monoclinic zirconium(IV) oxide, Zr interstitial, charge -1, spin 1/2, about C1 symmetry, nucleus: Zr with 6 O at 2.13 to 2.48 Å and 2 Zr at 2.63 to 2.67 Å, part of the defect, 2.67 Å from the atom with the most spin / DD-PBE0 on HSE06 geometries (remark: not checked against measurements) / quadrupole interaction constant eQV_zz/h for zirconium-91 -56.4 MHz
HfZrO4 (Pc), F on O's site next to interstitial H, polar orthorhombic phase, Hf and Zr in alternate (001) planes, charge -1, spin 1/2, on the O site with 1 Hf and 2 Zr at a mean 2.11 Å, about C1 symmetry, nucleus: Zr with 6 O at 2.12 to 2.48 Å, 1 F at 2.15 Å and 1 H at 2.16 Å, with the most spin / DD-PBE0 on HSE06 geometries (remark: not checked against measurements; this charge is never the stable one) / quadrupole interaction constant eQV_zz/h for zirconium-91 32.9 MHz